Simulation summary

formula & space group & case & method & remark & result \\
\hline
LaScGeO5 & C2/c & - & GGA-PBEsol & - & mean electronic relative permittivity 4.222; long-wavelength refractive index (mean over directions) 2.055 \\
Ba3Sn2O7 & Cmmm & +2% biaxial strain in the (001) plane, other dimensions held & r2SCAN+D3(BJ) & - & mean electronic relative permittivity 4.038; long-wavelength refractive index (mean over directions) 2.010 \\
ordered Cs$_{0.5}$Rb$_{0.5}$InO$_{2}$ & I$\bar{4}$ & - & r²SCAN & - & mean electronic relative permittivity 3.446; long-wavelength refractive index (mean over directions) 1.856; birefringence (extraordinary less ordinary index) -0.038 \\
Ac$_{3}$LuO$_{6}$ & Cm & - & r²SCAN & - & mean electronic relative permittivity 4.123; long-wavelength refractive index (mean over directions) 2.030 \\
BrClIRb & R3m & - & r²SCAN & - & mean electronic relative permittivity 3.348; long-wavelength refractive index (mean over directions) 1.830; birefringence (extraordinary less ordinary index) 0.544 \\
AcLu3O4Se2 & Cm & - & GGA-PBEsol & - & mean electronic relative permittivity 5.807; long-wavelength refractive index (mean over directions) 2.410 \\
Cs3KAu2As2 & Pm & - & r2SCAN+D4 & doubtful & mean electronic relative permittivity 6.336; long-wavelength refractive index (mean over directions) 2.517 \\
Pb$_{3}$STe$_{3}$Zn & Amm2 & - & GGA-PBEsol & doubtful & mean electronic relative permittivity 17.85; mean lattice thermal conductivity at 300 K 0.872 W/(m K); mean lattice thermal conductivity at 300 K with a single isotope of each element 0.877 W/(m K); long-wavelength refractive index (mean over directions) 4.225 \\
SrCuAgSiSSe₃ & P1, No. 1 & - & GGA-PBEsol & doubtful & mean electronic relative permittivity 8.409; long-wavelength refractive index (mean over directions) 2.900 \\
Cl$_{6}$InSeTl & I$\bar{4}$ & -2.4% uniaxial deformation along [001], cell otherwise fixed & GGA-PBEsol & - & mean electronic relative permittivity 5.315; long-wavelength refractive index (mean over directions) 2.305 \\
BaLaNO & R3m & - & GGA-PBEsol & doubtful & mean electronic relative permittivity 6.847; long-wavelength refractive index (mean over directions) 2.617 \\
hafnium germanate & I$\bar{4}$m2 & - & r²SCAN & - & mean electronic relative permittivity 3.921; long-wavelength refractive index (mean over directions) 1.980; birefringence (extraordinary less ordinary index) 0.015 \\
BaS$_{2}$Sn & Pm & - & GGA-PBEsol & doubtful & mean electronic relative permittivity 9.734; long-wavelength refractive index (mean over directions) 3.120 \\
CsRb2AuC4N4 & Cc & - & AK13 & - & mean electronic relative permittivity 2.342; long-wavelength refractive index (mean over directions) 1.530 \\
RbNaAuSb & Ama2 & - & r²SCAN & doubtful & mean electronic relative permittivity 7.967; long-wavelength refractive index (mean over directions) 2.823 \\
MgO$_{4}$PtZn & Imma & - & r2SCAN+D3(BJ)-ATM & - & mean electronic relative permittivity 4.882; long-wavelength refractive index (mean over directions) 2.209 \\